Simulation summary

[PBE0-D3(BJ)//ωB97X-D3(BJ)] gaseous Ni(allyl)⁺, singlet, cation of: (allyl)nickel: electronic energy difference (triplet minus singlet) = 0.40 eV
[LAK on r2SCAN geometries] amorphous In-Zn oxide (In:Zn = 1:5), O atom (bonded to 1 In and 2 Zn; 3.80 Å from the defect) at interstitial H (charge +1; as a hydroxyl; nearest metals Zn at 2.4 Å, Zn at 2.5 Å, Zn at 2.6 Å, Zn at 2.6 Å and Zn at 2.7 Å) (remark: such values missed their lab check; a learned potential made the glass; includes a lasting rearrangement of the glass): ¹⁷O quadrupolar coupling constant C_Q = 3.28 MHz
[r2SCAN] fcc Ir [Fm-3m, no. 225], vacancy-mediated manganese diffusion on the iridium sublattice, path: the lowest for long-range travel (remark: a rival form or path lies close; the same calculation in PBEsol missed its lab check): migration volume ΔVm = ∂Em/∂P = 2.3 Å3, lowest slope of migration energy vs. tensile biaxial strain in the (111) plane among hop orientations = -140 meV/%, strain derivative of the migration barrier for biaxial strain in the (111) plane (tensile positive), maximum over orientations = -49 meV/%, minimum strain derivative of the migration barrier over orientations, uniaxial stress along [100] (tensile strain positive) = -153 meV/%, max. dE_m/dε over orientations (uniaxial stress ∥ [100], tensile ε > 0) = 40 meV/%
[PBE0-D3(BJ)//ωB97X-D3(BJ)] gas-phase dissociative ionization e⁻ + YCl3(NHMe2) → YCl2(NHMe2)⁺ + Cl + 2 e⁻ (remark: not checked against measurements): thermochemical reaction threshold ΔE(0 K) = 11.06 eV
[PBE0-D3(BJ)/SMD//B3LYP-D4] aqueous cleavage of the Si-O bond of Si(OH)-O at a bridgehead of the cage Si(OSiH2O)3SiH (a cluster model of SiO2) by HF2⁻, 3 further explicit waters, etchant at 1 mol/L, associative path (remark: this method missed its lab check): Δ‡G at 25 °C (greatest increase from the reactants or any preceding local minimum) = 51.3 kJ/mol, log10 of the pseudo-first-order Eyring rate constant per bond in s⁻¹ at 25 °C and 1 mol/L etchant = 3.8
[r2SCAN+rVV10//rev-vdW-DF2] dissociation of adsorbed AlH₂I into AlHI* and H* on Al-terminated Al₃Ta(110) (remark: the same calculation in rev-vdW-DF2 missed its lab check; the top lies below the separated reactants or products): activation energy from the adsorbed reactant = 0.62 eV, transition-state energy referenced to the vapour-phase reactant = -1.91 eV
[r2SCAN] interstitial H₂ in amorphous Ga-Zn-O (Ga:Zn = 1:1), Fermi level at the conduction band minimum, against H2 gas (remark: a learned potential made the glass; not checked against measurements): standard deviation of the formation energy across sites next to voids where H₂ remains intact (q = 0) = 0.11 eV
[PBE0-D3(BJ)/SMD//B3LYP-D4 with no outer waters] the aqueous equilibrium [Ga(H2O)6]³⁺ + C3H10N2 ⇌ [Ga(C3H10N2)(H2O)4]³⁺ + 2 H2O, ligand, in any protonation state: 1,3-diaminopropane (remark: the same calculation in ωB97M-V/SMD missed its lab check; the method's mean absolute error on like measurements is 8.8 log units): log₁₀ K_bind (25 °C) = 19.3